First-principles data

HSE06-D3(BJ)//r2SCAN+rVV10 run on amorphous SiO2 with 4.1 OH per nm², reaction O-[C3H9Si]* + Hf(OtBu)4 → O-Hf(OtBu)3* + [C3H9Si]OtBu (Hf(OtBu)4 = tetrakis(tert-butoxo)hafnium) at a full inhibitor layer of (dimethylamino)trimethylsilane (bound by SiMe3(NMe2) + H* → SiC3H9* + C2H7N; 2.8 per nm²), 1.45 nm² cell (remark: not checked against measurements; one patch of a glass that a learned potential made; the slab has a lower form) finished: E_TS − E(separated reactants) = 2.09 eV, activation energy from the adsorbed state = 2.98 eV, ΔE_rxn (separated reactants → adsorbed products) = 1.80 eV, E(separated products) − E(separated reactants) = -0.19 eV
r2SCAN+rVV10 run on bare ruthenium(0001), reaction HfCp(NMe2)3 → C11H22HfN3* + H* (by C-H scission; HfCp(NMe2)3 = (cyclopentadienyl)tris(dimethylamido)hafnium) at a full inhibitor layer of acetic acid (bound by AcOH → C2H3O2* + ½ H2; 7.6 per nm²), less one molecule per cell,, A = 1.57 nm² per cell (remark: not checked against measurements) finished: E_TS − E(separated reactants) = 0.74 eV, activation energy from the adsorbed state = 1.40 eV, E_TS(inhibited) − E_TS(uninhibited), each at its best site = 3.79 eV
optB88-vdW//r2SCAN+rVV10 run on NH₂/NH-terminated amorphous Si₃N₄ (4.3 NH₂/nm², 4.3 NH/nm²), reaction N-H* + MoO2Cl2 → N-MoO2Cl* + HCl at a full inhibitor layer of pinacolborane (bound by HBpin + H* → BC6H12O2* + H2; 1.7 per nm²), less one molecule per cell,, A = 1.16 nm² per cell (remark: not checked against measurements; its edge-sharing tetrahedra may be unusually reactive; one patch of a glass that a learned potential made; the slab has a lower form) finished: E_TS − E(separated reactants) = -0.26 eV, activation energy from the adsorbed state = 1.25 eV, ΔE_rxn (separated reactants → adsorbed products) = -0.65 eV, E(separated products) − E(separated reactants) = -0.13 eV
rev-vdW-DF2//r2SCAN+rVV10 run on bare tungsten(110), reaction Hf(NMe2)4 → C8H23HfN4* + H* (by C-H scission; Hf(NMe2)4 = tetrakis(dimethylamido)hafnium) at a full inhibitor layer of N,N-dimethylaniline (bound by PhNMe2 → C8H10N* + ½ H2; 2.0 per nm²), less one molecule per cell,, A = 1.48 nm² per cell (remark: not checked against measurements) finished: E_TS − E(separated reactants) = -0.34 eV, activation energy from the adsorbed state = 0.45 eV, E_TS(inhibited) − E_TS(uninhibited), each at its best site = 2.70 eV, ΔE_rxn (separated reactants → adsorbed products) = -1.46 eV
rev-vdW-DF2//r2SCAN+rVV10 run on bare molybdenum(110), reaction Mo(PhEt)2 → C16H19Mo* + H* (by C-H scission; Mo(PhEt)2 = bis(ethylbenzene)molybdenum) at a full inhibitor layer of 3-hexyne (bound by hexyne → C6H9* + ½ H2; 3.3 per nm²), A = 1.54 nm² per cell (remark: not checked against measurements; a structure isn't fully relaxed) finished: E_TS − E(separated reactants) = 1.52 eV, E_TS(inhibited) − E_TS(uninhibited), each at its best site = 4.60 eV, ΔE_rxn (separated reactants → adsorbed products) = 0.67 eV
optB88-vdW//r2SCAN+rVV10 run on amorphous HfO₂ with 6.7 OH/nm², reaction O-H* + HfCp(NMe2)3 → O-Hf(C5H5)(NMe2)2* + HNMe2 (HfCp(NMe2)3 = (cyclopentadienyl)tris(dimethylamido)hafnium) at a full inhibitor layer of 2,2,6,6-tetramethyl-3,5-heptanedione (enol) (bound by Hthd + OH* → C11H19O2* + H2O; 1.7 per nm²), less one molecule per cell,, A = 1.19 nm² per cell (remark: not checked against measurements; one patch of a glass that a learned potential made) finished: E_TS − E(separated reactants) = -1.12 eV, activation energy from the adsorbed state = 0.32 eV, E_TS(inhibited) − E_TS(uninhibited), each at its best site = 0.61 eV, ΔE_rxn (separated reactants → adsorbed products) = -1.90 eV, E(separated products) − E(separated reactants) = -1.61 eV
rev-vdW-DF2//r2SCAN+rVV10 run on amorphous Al₂O₃ with 7.2 OH/nm², reaction O-H* + AlMe2(OiPr) → O-AlMe2* + iPrOH (AlMe2(OiPr) = isopropoxodimethylaluminium) at a full inhibitor layer of acetic acid (bound by AcOH + OH* → C2H3O2* + H2O; 5.4 per nm²), A = 1.11 nm² per cell (remark: not checked against measurements; one patch of a glass that a learned potential made; the reference layer relaxed to a lower form; the slab has a lower form) finished: E_TS − E(separated reactants) = 1.36 eV, activation energy from the adsorbed state = 2.64 eV, E_TS(inhibited) − E_TS(uninhibited), each at its best site = 3.51 eV, ΔE_rxn (separated reactants → adsorbed products) = 0.94 eV, E(separated products) − E(separated reactants) = 0.71 eV
r2SCAN+rVV10 run on amorphous Si₂N₂O network, reaction Si-N + HF → Si-F + H-N of one molecule with one Si-N bond, N bound to 3 Si is displaced from Si with 2 O and 2 N ligands, at a single representative 1.75 Å bond forming Si–N–Si angles of 131° and 132° (remark: barely checked against measurements; a learned potential made the glass; probably about 0.2 eV too low, to judge by coupled cluster on molecules) finished: relative TS energy ΔE_TS (w.r.t. the gas-phase reactant and guest-free glass) = 1.23 eV, barrier to reaction from the molecule's energetically most favourable state beside the bond = 1.61 eV
rev-vdW-DF2//r2SCAN+rVV10 run on bare copper(111), reaction RuO4 → RuO3* + O* at a full inhibitor layer of butanethiol (bound by BuSH → C4H9S* + ½ H2; 6.1 per nm²), A = 1.48 nm² per cell (remark: not checked against measurements; from a constrained structure, not a true saddle; includes a rearrangement of the surface; the inhibitors move aside, over an unknown barrier; the top may be a constrained point on the way into the layer) finished: E_TS − E(separated reactants) = 0.77 eV, E_TS(inhibited) − E_TS(uninhibited), each at its best site = 2.56 eV
rev-vdW-DF2 on r2SCAN+rVV10 geometries run on amorphous SiOₓ with x = 1.5 (modelled as Si44O66), reaction Si-O + HF → Si-F + H-O of one molecule with one Si-O bond, at one 1.64 Å bond picked as typical, with the attacked Si bonded to 4 O, and the leaving O to 2 Si at an angle of 124° to the bond (remark: barely checked against measurements; the glass is a bond-switching model; probably about 0.2 eV too low, to judge by coupled cluster on molecules; the highest of 2 saddles) finished: relative TS energy ΔE_TS (w.r.t. the gas-phase reactant and guest-free glass) = 1.12 eV, barrier to reaction from the molecule's energetically most favourable state beside the bond = 1.59 eV
rev-vdW-DF2 on r2SCAN+rVV10 geometries run on amorphous Al₂SiO₅ network, reaction Al-O + HF → Al-F + H-O of one molecule with one Al-O bond, one typical bond, r = 1.75 Å, θ(Al–O–Al) = 93°/146° to it, nearest neighbors of attacked Al: 4 O, of leaving O: 3 Al (remark: barely checked against measurements; a learned potential made the glass; other bonds change too; probably about 0.2 eV too low, to judge by coupled cluster on molecules; the search is unsure in glasses with a metal; a higher saddle may lie on the way) finished: relative TS energy ΔE_TS (w.r.t. the gas-phase reactant and guest-free glass) = 0.83 eV, barrier to reaction from the molecule's energetically most favourable state beside the bond = 1.30 eV
rev-vdW-DF2//r2SCAN+rVV10 run on amorphous TiO2 with 4.1 OH per nm², reaction O-H* + Hf(NMe2)4 → O-Hf(NMe2)3* + HNMe2 (Hf(NMe2)4 = tetrakis(dimethylamido)hafnium) at a full inhibitor layer of bis(dimethylamino)dimethylsilane (bound by SiMe2(NMe2)2 + H* → SiC4H12N* + C2H7N; 2.0 per nm²), less one molecule per cell,, 1.46 nm² cell (remark: not checked against measurements; an unconfirmed saddle; one patch of a glass that a learned potential made) finished: E_TS − E(separated reactants) = -0.91 eV, activation energy from the adsorbed state = 0.68 eV, E_TS(inhibited) − E_TS(uninhibited), each at its best site = 0.86 eV